Calculated properties

1. intermetallic Nb₂W₃Mo in #65: r²SCAN computed band gap with spin-orbit coupling 0.00 eV